compound & symmetry & system & theory & remark & result \\
\hline
Hg₃S₂Se & C2, monoclinic & under biaxial strain of +2% in the (001) plane & PBE+D3(BJ) & - & strain energy 1.884 meV/atom; direction-averaged in-plane stress σip (positive for tension) 0.617 GPa \\
SiC2 & P-3m1 & +1% biaxial strain in the (0001) plane, other dimensions held & Tersoff (force field) & - & strain energy 29.94 meV/atom; direction-averaged in-plane stress σip (positive for tension) 33.33 GPa \\
Al₂FeLa₃O₉ & Cmmm, orthorhombic & under biaxial strain of +1.5% in the (001) plane & MACE-MPA-0 (machine-learned potential) & - & strain energy 5.089 meV/atom; direction-averaged in-plane stress σip (positive for tension) 4.625 GPa \\
ordered Sn₀.₈₇₅Si₀.₁₂₅ & P3m1, trigonal & under biaxial strain of +0.75% in the (0001) plane & PBEsol & - & strain energy 1.024 meV/atom; direction-averaged in-plane stress σip (positive for tension) 0.662 GPa \\
ScAlO3 & R32 & +2.4% uniaxial strain along [0001], other dimensions held & PET-OMat-S (machine-learned potential) & - & strain energy 5.625 meV/atom; uniaxial stress σ (positive in tension) 7.196 GPa \\
demicheleite-(I) (BiSI) & - & uniaxial strain ε = +3% along [010] & PBE+D3(BJ) & - & strain energy 3.359 meV/atom; uniaxial stress σ (positive in tension) 1.175 GPa \\
Zn₂CdMgO₄ & Pm, monoclinic & under biaxial strain of +2% in the (100) plane & PBE & - & strain energy 2.554 meV/atom; direction-averaged in-plane stress σip (positive for tension) 1.528 GPa \\
ordered Ge₀.₈₇₅Sn₀.₁₂₅ & P3m1, trigonal & under biaxial strain of +1% in the (0001) plane & PBEsol & - & strain energy 1.889 meV/atom; direction-averaged in-plane stress σip (positive for tension) 1.330 GPa \\
AgSrAs & P6₃/mmc, hexagonal & uniaxial strain ε = +2.4% along [11̄00] & MACE-MPA-0 (machine-learned potential) & - & strain energy 3.962 meV/atom; uniaxial stress σ (positive in tension) 2.024 GPa \\
BaAg2S2 & P-3m1 & +3% biaxial strain in the (10-10) plane & MACE-MPA-0 (machine-learned potential) & - & strain energy 11.99 meV/atom; direction-averaged in-plane stress σip (positive for tension) 2.517 GPa \\
Co₃Fe & P4/mmm, tetragonal & under biaxial strain of -1% in the (001) plane & MEAM (force field) & - & strain energy 1.623 meV/atom; direction-averaged in-plane stress σip (positive for tension) -2.232 GPa \\
CaYPS & P4/mmm & -2.4% biaxial strain in the (100) plane, other dimensions held & MACE-MPA-0 (machine-learned potential) & - & strain energy 14.05 meV/atom; direction-averaged in-plane stress σip (positive for tension) -4.317 GPa \\
rhombohedral NbKO₃ & - & under biaxial strain of +2% in the (0001) plane & PBE & - & strain energy 7.305 meV/atom; direction-averaged in-plane stress σip (positive for tension) 4.267 GPa \\
Pb₃Ge₃WO₁₂ & R3, rhombohedral & (0001) biaxial strain, ε∥ = +2%, ε⊥ = 0 & PET-OMat-S (machine-learned potential) & - & strain energy 2.408 meV/atom; direction-averaged in-plane stress σip (positive for tension) 0.954 GPa \\
AuLuGe & P6₃mc, hexagonal & uniaxial strain ε = +1.5% along [112̄0] & MS2 & - & strain energy 1.490 meV/atom; uniaxial stress σ (positive in tension) 1.879 GPa \\
ordered In₀.₇₅Ga₀.₂₅Se & P3m1, trigonal & under biaxial strain of -3% in the (0001) plane & PBE+D3(BJ) & - & strain energy 14.15 meV/atom; direction-averaged in-plane stress σip (positive for tension) -2.782 GPa \\
W2MoSi6 & C222 & -0.8% biaxial strain in the (100) plane & PET-MAD-S 1.6 (machine-learned potential) & - & strain energy 2.557 meV/atom; direction-averaged in-plane stress σip (positive for tension) -3.812 GPa \\
W₃GeSi₅ & Cm, monoclinic & under biaxial strain of +3.6% in the (001) plane & PET-OMAD-S (machine-learned potential) & - & strain energy 46.82 meV/atom; direction-averaged in-plane stress σip (positive for tension) 14.47 GPa \\
AlRu₂Nb & P4/mmm, tetragonal & strained +4.5% in shear between [110] and [001] & PET-OMAD-S (machine-learned potential) & - & strain energy 9.605 meV/atom; tangential stress 4.779 GPa \\
TiO₂(B) & C2/m, monoclinic & uniaxial strain ε = +3.6% along [001] & PBE & - & strain energy 7.451 meV/atom; uniaxial stress σ (positive in tension) 5.031 GPa \\
Ti₂ZrPb₃O₉ & Pmm2, orthorhombic & under biaxial strain of +0.5% in the (001) plane & PET-MAD-S 1.6 (machine-learned potential) & - & strain energy 0.392 meV/atom; direction-averaged in-plane stress σip (positive for tension) 0.948 GPa \\
Nb₃HfO₈ & Immm, orthorhombic & under biaxial strain of -1% in the (001) plane & MACE-MPA-0 (machine-learned potential) & - & strain energy 3.622 meV/atom; direction-averaged in-plane stress σip (positive for tension) -4.839 GPa \\
ordered Sn₀.₁₂₅Si₀.₈₇₅ & Pm, monoclinic & under biaxial strain of +0.5% in the (001) plane & GFN1-xTB (tight binding) & - & strain energy 0.544 meV/atom; direction-averaged in-plane stress σip (positive for tension) 0.781 GPa \\
CaF2 & Fm-3m & -0.5% uniaxial strain along [001] & MACE-MPA-0 (machine-learned potential) & - & strain energy 0.136 meV/atom; uniaxial stress σ (positive in tension) -0.624 GPa \\
fluorite-type NiSi₂ & - & uniaxial strain ε = -2.4% along [001] & MACE-MPA-0 (machine-learned potential) & - & strain energy 2.841 meV/atom; uniaxial stress σ (positive in tension) -2.774 GPa \\
TiMg₂GeO₆ & R3, rhombohedral & under biaxial strain of -3% in the (0001) plane & PET-OMAD-S (machine-learned potential) & - & strain energy 23.22 meV/atom; direction-averaged in-plane stress σip (positive for tension) -12.93 GPa \\
Sc₅YN₆ & P3̄m1, trigonal & under biaxial strain of -1.2% in the (0001) plane & PET-OMAD-S (machine-learned potential) & - & strain energy 4.927 meV/atom; direction-averaged in-plane stress σip (positive for tension) -5.722 GPa \\
Pb₆OTe₅ & C2/m, monoclinic & under biaxial strain of +1.2% in the (001) plane & PET-OMat-S (machine-learned potential) & - & strain energy 1.082 meV/atom; direction-averaged in-plane stress σip (positive for tension) 0.421 GPa \\
Co3PtNi4Si4 & Pm & +1.2% shear strain between [010] and [100] & PBE & - & strain energy 0.521 meV/atom; tangential stress 1.228 GPa \\
cubic BaZrO3 & Pm-3m & -2.25% biaxial strain in the (001) plane, other dimensions held & PBE & - & strain energy 19.87 meV/atom; direction-averaged in-plane stress σip (positive for tension) -9.552 GPa \\
GeSi₂N₄ & Pm, monoclinic & (100) biaxial strain, ε∥ = +2.4%, ε⊥ = 0 & PBE & doubtful & strain energy 19.49 meV/atom \\
AuSbTe2 & R3m & -1.5% biaxial strain in the (0001) plane & PBE & doubtful & strain energy 1.382 meV/atom \\